Simulation summary

Cs2CuF4 (#139) by vdW-DF => formation energy per atom -2.6 eV per atom
MnFe2PdNi2 (#99) by DFT (LDA) (remark: doubtful: it includes the strain energy of another functional's geometry) => formation energy per atom 0.2 eV per atom
Cd2HgSeTe2 (#44) by AM05 (remark: doubtful: it includes the strain energy of another functional's geometry) => formation energy per atom -0.2 eV per atom
HfZr2GeO8 (#139) by DFT-r2SCAN => formation energy per atom -3.0 eV per atom
RhNi7 (Fm-3m) by DFT-r2SCAN => formation energy per atom 0.0 eV per atom
Sr2NiSi3 (#189) by DFT-r2SCAN => formation energy per atom -0.5 eV per atom
Au2Ag6As (#71) by DFT-PBEsol => formation energy per atom 0.0 eV per atom
Pd2PSb2Cl (P21) by DFT-r2SCAN => formation energy per atom -0.4 eV per atom
GeO2 (#12) by DFT-PBEsol => formation energy per atom -1.6 eV per atom; vs measured: GeO2 (phase not stated): formation enthalpy = -580 kJ/mol (298 K)
Ga2Sn4BiAs (P1) by DFT (LDA) (remark: doubtful: it includes the strain energy of another functional's geometry) => formation energy per atom 0.0 eV per atom
ZrI2 (#164) by r²SCAN+D3(BJ) => formation energy per atom -1.1 eV per atom; vs measured: ZrI2 (phase not stated): formation enthalpy = -259.41 kJ/mol (298 K)
Ni3Ge (#194) by MS-PBEl (remark: doubtful: it includes the strain energy of another functional's geometry) => formation energy per atom -0.3 eV per atom; vs measured: Ni3Ge (Pm-3m): formation enthalpy = -117 kJ/mol
RhCo2CuAl4 (#166) by DFT-PBEsol => formation energy per atom -0.6 eV per atom
ZrPt3SSe7 (#8) by MACE-MPA-0 (machine-learned potential) (remark: doubtful: it includes the strain energy of another functional's geometry) => formation energy per atom -0.6 eV per atom
NaTlAu2I4 (#23) by DFT (LDA) => formation energy per atom -0.7 eV per atom
LuPo (#194) by PET-MAD-S 1.6 (machine-learned potential) => formation energy per atom -0.8 eV per atom
Nb2WCo4Pt (#47) by PET-OMat-S (machine-learned potential) => formation energy per atom -0.1 eV per atom
NaCu4S4 (#164) by AM05 => formation energy per atom -0.4 eV per atom
FeNi12Ag3 (#123) by DFT-HSE06 (remark: doubtful: it includes the strain energy of another functional's geometry) => formation energy per atom 0.1 eV per atom
Ag2Li2TiS4 (#39) by DFT-PBEsol => formation energy per atom -0.9 eV per atom
BaNiGe3 (I4mm) by SOGGA11 => formation energy per atom -0.6 eV per atom
Co3Ni (P-6m2) by mBEEF (remark: doubtful: it includes the strain energy of another functional's geometry) => formation energy per atom 0.0 eV per atom
Ir5CoAl4 (#123) by DFT-r2SCAN (remark: doubtful: the cell isn't fully relaxed) => formation energy per atom -0.8 eV per atom
CSe2 (#205) by mBEEF (remark: doubtful: it includes the strain energy of another functional's geometry) => formation energy per atom 0.7 eV per atom
Ag12Zn3Sn (P4/mmm) by PET-OMAD-S (machine-learned potential) => formation energy per atom 0.0 eV per atom
ZrP2O6Cl2 (#164) by r²SCAN+D3(BJ) => formation energy per atom -2.6 eV per atom
CdMnSi (#129) by rVV10 (remark: not the ground state) => formation energy per atom 0.1 eV per atom
ordered ZrS0.5Se1.25Te0.25 (#156) by r²SCAN+rVV10 (remark: doubtful: it includes the strain energy of another functional's geometry) => formation energy per atom -1.6 eV per atom
ZrGe2O6 (#162) by DFT-HSE06 (remark: doubtful: it includes the strain energy of another functional's geometry) => formation energy per atom -2.4 eV per atom
Ca3SeTe2 (#164) by rSCAN (remark: doubtful: it includes the strain energy of another functional's geometry) => formation energy per atom -2.0 eV per atom
NbZrN2 (#12) by AM05 (remark: doubtful: it includes the strain energy of another functional's geometry) => formation energy per atom -1.5 eV per atom
Lu2ScNbO7 (Cmcm) by optPBE-vdW (remark: doubtful: it includes the strain energy of another functional's geometry) => formation energy per atom -3.4 eV per atom